Computed values

rev-vdW-DF2 gives the band of the rock of CH3 bonded to N (mixed with the antisymmetric N-C stretch of CH3 bonded to N; the 3rd highest in wavenumber of 3 such; 2 modes per cell) at the reacting site after the step HfCp(NMe2)3 → Hf(C5H5)(NMe2)2* + NMe2* on pristine Si(100) in the p(2×2) asymmetric-dimer structure (simulation cell of 1.2 nm²) (remark: the product may have lower forms) an intensity-weighted band centre (harmonic) of 1036 cm⁻¹.
PBEsol at r2SCAN's lattice gives a N-for-O substitution next to an O vacancy in zircon-type HfSiO4 (charge +3, C1 symmetry, local vibrational mode: the 2nd highest of 2, in a phonon gap) (remark: its lab check passed, but had no case like this) a harmonic vibrational frequency of 745 cm⁻¹.
rev-vdW-DF2 gives the band of the wag of SiH2 bonded to Ge and Si (mixed with the twist of SiH2 bonded to Ge and Si; rock of SiH3 bonded to Si; one mode per cell) at the reacting site after the step Si2H6(g) → Si2H5* + H* (at neighbouring atoms of two dimers in one row (bare Ge and bare Ge)) on adsorbate-free Ge(001)-(2x1) (simulation cell of 2.6 nm²) (remark: the product may have lower forms) a harmonic frequency of 635 cm⁻¹.
PBEsol at r2SCAN's lattice gives a N-for-O substitution next to a N-for-O substitution in Mg1 O1 (space group Fm-3m) (charge +2, D2h symmetry, local vibrational mode: the 2nd highest of 2) (remark: its lab check passed, but had no case like this) a harmonic vibrational frequency of 734 cm⁻¹.